Computed values

| formula | space group | case | theory | remark | result |
|---|---|---|---|---|---|
| SrPdAuAg | I-4m2 | - | WC | - | electronic density of states near the Fermi level (within about 0.2 eV) 0.270 states/eV per atom; average Fermi velocity 8.272 10⁵ m/s |
| AlAu2 | C2/m, no. 12 | - | PET-MAD-S 1.6 (machine-learned potential) | - | atomic volume 17.2 Å3/atom |
| Cs2IrNaO6 | Fm-3m, no. 225 | - | PBEsol | without LO-TO splitting | maximum zone-center phonon frequency (no LO-TO splitting) 758 cm⁻¹ |
| FeTa5 | P4/mmm, no. 123 | - | TM | - | electronic density of states near the Fermi level (within about 0.2 eV) 0.847 states/eV per atom; spin polarization near the Fermi level 5.49 %; largest local spin magnetic moment μ_spin 1.104 μ_B |
| Al3GaGeSb2Te | Cm, no. 8 | - | MACE-MPA-0 (machine-learned potential) | - | polycrystalline transverse sound velocity 2.349 km s⁻¹; elastic Debye temperature θD 255.4 K |
| dhcp Pd | - | -0.8% uniaxial strain parallel to [11-20] | r2SCAN | - | softest optical mode frequency at q = 0 (negative if unstable) 46.34 cm⁻¹ |
| PtTiZn | P-3m1, no. 164 | - | r2SCAN | - | E_form -0.78 eV/atom |
| Ge2HfRu2 | I4/mmm, no. 139 | - | r2SCAN | - | E_form -0.41 eV/atom |
| B4GaP4Sb | Imm2, no. 44 | - | HSE12s | doubtful | calculated electronic band gap 0.31 eV |
| MgCdSSe | P3m1 | -0.5% biaxial strain in the (0001) plane | LDA | - | atomic volume 24.3 Å3/atom |
| C7Hf5Ti2 | R3m, no. 160 | - | HSE06 | - | density ρ 8.505 g/cm^3; average nearest-neighbor distance 2.099 Å; lattice constant a 3.555 Å; lattice parameter c 57.38 Å; mean Hf-site bond distance (CN = 4) 2.166 Å |
| Cs2LiBiCl6 | Fm-3m | - | HSE06 | - | calculated electronic band gap 4.55 eV |
| Au2CdI4 | I-42m, no. 121 | - | WC | - | hole effective mass (harmonic mean over directions) 0.378 mₑ |
| CN2V6 | P-31m, no. 162 | - | r2SCAN | - | electrical resistivity at 300 K 31.1 μΩ cm |
| Al2NP | P3m1 | +1% biaxial strain in the (0001) plane, other dimensions held | BLYP | - | strain energy Es 2.284 meV per atom; mean in-plane normal stress in the tension-positive convention 2.231 GPa |
| Ba3S2Se | P-3m1, no. 164 | - | r2SCAN | - | softest optical mode frequency at q = 0 (negative if unstable) 62.27 cm⁻¹; average lattice thermal conductivity at 300 K 4.320 W m⁻¹ K⁻¹; κph(300 K) perpendicular to the c axis 4.158 W m⁻¹ K⁻¹; κph ∥ c at 300 K 4.643 W m⁻¹ K⁻¹; isotropic average of the lattice thermal conductivity tensor at 300 K in the absence of isotopic disorder 4.353 W m⁻¹ K⁻¹ |